Pt3Cu4 in R3 by PBEsol -> unit-cell parameter a 6.988 Å, length of lattice vector c 6.520 Å, mass density 15.17 g cm⁻³, avg. NN distance rNN 2.601 Å, mean bond length at the Pt site for 12-fold coordination 2.655 Å
Ba6CaMg in I4/mmm by PBEsol -> unit-cell parameter a 6.350 Å, length of lattice vector c 20.22 Å, mass density 3.618 g cm⁻³, avg. NN distance rNN 3.938 Å, minimum atomic pair distance r_min 3.823 Å